DFT (r2SCAN) predicts that Hf₂ZrCP [R3m] has a formation energy of -0.90 eV per atom.
PET-MAD-S 1.6 (machine-learned potential) gives VWSi₂ [Pmmm] a formation energy of -0.05 eV per atom.
DFT-PBEsol gives HfWO₄ [P2₁] (remark: doubtful: it includes the strain energy of another functional's geometry) a formation energy of -2.57 eV per atom.
DFT (LDA) predicts that Hg₂Zn₂SeSTe₂ [Pmm2] has a formation energy of -0.34 eV per atom.
PET-OMAD-S (machine-learned potential) gives TiZrN2 [P-6m2] a formation energy of -1.85 eV per atom.
DFT-PBE predicts that 2H-SiC [P63mc] (remark: doubtful: it includes the strain energy of another functional's geometry) has a formation energy of -0.27 eV per atom. When SiC (cubic, beta, F-43m) is measured, the formation enthalpy is -65.3 kJ/mol, or -0.338 eV/atom (298.15 K).
DFT (LDA) gives GdFeO3-type BiNiO₃ a formation energy of -1.33 eV per atom.
DFT-PBEsol gives MgAlSe2I [P2/m] a formation energy of -0.74 eV per atom.
DFT-PBEsol predicts that LiAgCl₂ [R3m] has a formation energy of -1.13 eV per atom.
DFT-PBE predicts that LiPdCu [Imma] has a formation energy of -0.23 eV per atom.
r2SCAN+D4 gives BiSe [Fm-3m] (remark: doubtful: it includes the strain energy of another functional's geometry) a formation energy of -0.15 eV per atom. Measurements on BiSe (P-3m1) find a formation enthalpy of -44 kJ/mol, or -0.228 eV/atom (298.15 K, solution calorimetry).
revTPSS predicts that Ru₂PtNiAl₄ [P4/mmm] (remark: doubtful: it includes the strain energy of another functional's geometry) has a formation energy of -0.79 eV per atom.